Calculated properties

Formula & System & Method & Remark & Result \\
\hline
α-cristobalite SiO2(101) with 4.9 NH2 per nm² & etch step (*O)3SiF + HF(g) + HF(g) → (*O)2SiF2 + *OH + HF(g) (HF breaking the Si-O back bond, with a second HF as the proton's relay), 1.63 nm² cell & RPBE//r²SCAN+rVV10 & not checked against measurements; a better way to the gas may need less; the surface is metastable, as it has a lower form & desorption energy of the gas-phase product 0.33 eV \\
β-Si3N4(0001) with 6.0 NH2 and 6.0 NH per nm² & reaction N-H* + Mn(EtCp)2 → N-Mn(EtCp)* + EtCpH (first ligand exchange), 1.50 nm² cell & r²SCAN+rVV10 & not checked against measurements & product desorption energy 0.31 eV \\